Simulation summary

| Compound | Symmetry | System | Method | Remark | Result |
|---|---|---|---|---|---|
| a-In-Ga-O (cation ratio In:Ga = 3:1) | - | In atom (bonded to 5 O; to 6 O without the defect; 3.61 Å from the defect) at an O vacancy (charge +2; the missing O was bonded to 2 In and 2 Ga; nearest metals Ga at 2.2 Å, Ga at 2.3 Å, In at 2.3 Å, In at 2.4 Å and Ga at 3.6 Å) | HSE06 on r2SCAN geometries | such values missed their lab check, which had only other elements; a learned potential made the glass | ¹¹⁵In C_Q 309 MHz |
| ordered Hf0.5Zr0.5O2 | Pc | nearest-neighbor Al_Zr–F_O pair, polar orthorhombic phase, alternating Hf/Zr (001) layers, charge state +1, S = 1/2, O site coordinated by 2 Hf and 1 Zr (average distance 2.11 Å), approximately C1 symmetry | HSE06 | a lower, rearranged state exists | sum of Al atomic spin populations -0.01 electrons; sum of F atomic spin populations 0.00 electrons; sum of Hf atomic spin populations -0.01 electrons; sum of O atomic spin populations 1.03 electrons; sum of Zr atomic spin populations 0.00 electrons |
| amorphous Ga-Zn oxide (Ga:Zn = 1:5) | - | Zn atom (bonded to 4 O; 3.88 Å from the defect) (the lower in coupling of 2 such) at an O vacancy (charge 0; the missing O was bonded to 4 Zn; nearest metals Zn at 1.5 Å, Zn at 1.5 Å, Zn at 1.9 Å, Zn at 2.4 Å and Zn at 3.4 Å) | HSE06 on r2SCAN geometries | such values missed their lab check; a learned potential made the glass | QCC C_Q for Zn-67 -13.6 MHz |
| niobium disilicide | P6222 | C_i center, lowest-energy site, C coordinated by 4 Si, relative to C in diamond | PBEsol on rescaled r2SCAN geometries | not checked against measurements | energy of solution ΔE_sol (ZPE not included) 2.78 eV |